SCAN+rVV10 run on Al5N2PAs2 [R3m, No. 160], R3m order with 20% unlike pairs finished: density of states within about 0.4 eV of the Fermi level = 0.046 states/eV per atom
MACE-MPA-0 (machine-learned potential) run on ScCoSiC [Pmc21, No. 26] finished: formation energy = -0.2 eV per atom
r2SCAN+rVV10 run on YNiPb [P63/mmc] finished: formation energy = -0.5 eV per atom
r2SCAN+SOC run on chromium monosilicide [Pm-3m, No. 221] finished: density of states within about 0.2 eV of the Fermi level = 0.626 states/eV per atom, largest spin moment on one atom = 1.904 μB, largest orbital moment on one atom, in size = 0.011 μB
r2SCAN+rVV10 run on Sc5In2N7 (scandium indium nitride) [C2/m, No. 12], C2/m order with 38% unlike pairs finished: electron effective mass = 0.48 electron masses
hybrid DFT (HSE06) run on intermetallic TaW7 [Immm, No. 71] finished: volume = 16 Å³ per atom
TASK run on La2Pt4InSi3 (lanthanum platinum indium silicide) [P-4m2, No. 115], -1% biaxial strain in the (001) plane (remark: doubtful) finished: density of states within about 0.2 eV of the Fermi level = 0.402 states/eV per atom
DFT (PBEsol) run on Ni3AlZn2Ga [C2/m], -0.8% biaxial strain in the (010) plane finished: volume = 13 Å³ per atom
hybrid DFT (HSE06) run on Cd3SbBr3 [Pm, No. 6], on the lattice of Cd3SbI3 finished: calculated band gap = 1.1 eV
MACE-MPA-0 (machine-learned potential) run on TiPdSi (titanium palladium silicide) [P63mc, No. 186] (remark: doubtful: it relaxed to a cell whose proportions differ from the given one's by over 8%) finished: bulk modulus = 118 GPa
DFT (PBEsol) run on TaCo2Al [Fm-3m] finished: lattice constant a = 5.887 Å, density = 10.61 g/cm³, mean distance to the nearest neighbour = 2.549 Å; vs experimental value: a = 5.93 Å (298 K)
r2SCAN-L run on Hf2Mo3N4 (hafnium molybdenum nitride) [P-3m1, No. 164] finished: volume = 12 Å³ per atom
PET-MAD-S 1.6+D3(BJ) (machine-learned potential) run on HgZnSSe [R3m] finished: shear modulus (Hill average) = 19.22 GPa, Young's modulus (Hill average) = 52.00 GPa, elastic constant C11 = 81.72 GPa, elastic constant C12 = 40.96 GPa, elastic constant C13 = 44.10 GPa, elastic constant C33 = 114.4 GPa
DFT (r2SCAN) run on intermetallic Cu4ZnGa3 [R-3m, No. 166], on the lattice of Co4ZnGa3 finished: density of states within about 0.2 eV of the Fermi level = 0.191 states/eV per atom
rVV10 run on C4H12F2CuN20 [P4nc, No. 104] (remark: without LO-TO splitting) finished: highest zone-center phonon = 3413 cm⁻¹
DFT (r2SCAN) run on SrAuAs (strontium gold arsenide) [P-6m2, No. 187], +1.2% biaxial strain in the (0001) plane finished: strain normal to the (0001) plane = -0.636 %
hybrid DFT (HSE06) run on ordered Zn0.5Cd0.5GePAs [C2, No. 5], +4.5% shear strain between [010] and [100] finished: electron effective mass = 0.08 electron masses
vdW-DF-cx run on La2Co2PbGe3Si2 [Ima2] finished: density of states within about 0.4 eV of the Fermi level = 0.394 states/eV per atom
hybrid DFT (HSE06) run on La4Ti3O12 (lanthanum titanium oxide) [R-3, No. 148], at 6 GPa finished: lattice constant a = 5.491 Å, lattice constant c = 25.77 Å, density = 6.597 g/cm³, mean distance to the nearest neighbour = 2.000 Å, shortest distance from O to its first shell of neighbours = 1.845 Å, longest distance from O to its first shell of neighbours = 2.069 Å; vs experimental value: La4Ti3O12 (12R, R-3) at ambient pressure: a = 5.551, c = 26.178 Å
MS2 run on intermetallic RuAl5 [P4/mmm, No. 123] finished: calculated band gap = 0.0 eV
rev-vdW-DF2 run on ScAs3Se4Te2 [Cm, No. 8] finished: mean distance from the As site to its first shell of neighbours = 2.780 Å
hybrid DFT (HSE06) run on InGa4P5 [Cm] finished: density = 4.269 g/cm³, mean distance to the nearest neighbour = 2.380 Å, lattice constant a = 13.01 Å, lattice constant b = 3.917 Å, lattice constant c = 9.615 Å, β of the conventional cell = 119.4 °
HSEsol run on BaTlO6I [P312, No. 149] finished: calculated band gap = 3.3 eV
DFT (PBEsol) run on Ta2OsIr2NiZn2 [P-4m2] finished: volume = 14 Å³ per atom
DFT (LDA) run on PbHgS2 (lead mercury sulfide) [P3m1, No. 156], at 2 GPa finished: volume = 27 Å³ per atom
rev-vdW-DF2 run on MnMoSe3Te [Pm, No. 6] finished: volume = 21 Å³ per atom
hybrid DFT (HSE06) run on chromium(II) pyrophosphate [P21/c, No. 14], on the lattice of Co2P2O7 finished: calculated band gap = 3.3 eV
rVV10 run on Hf4Au4BiSb3 (hafnium gold bismuth antimonide) [Fmm2, No. 42] finished: formation energy = -0.3 eV per atom
DFT (r2SCAN) run on CaTi2O5 (calcium titanium oxide) [P-1, No. 2] finished: formation energy = -3.4 eV per atom
DFT (r2SCAN) run on intermetallic MnCo3Ga4 [P4/mmm, No. 123] (remark: doubtful: it includes the strain energy of another functional's geometry) finished: formation energy = -0.2 eV per atom
hybrid DFT (HSE06) run on rock-salt gallium monoarsenide, on the lattice of GaP finished: density of states within about 0.2 eV of the Fermi level = 0.430 states/eV per atom, mean Fermi velocity = 10.53 10⁵ m/s
DFT (r2SCAN) run on LaMnSbO6 [P312, No. 149], at 6 GPa finished: volume = 13 Å³ per atom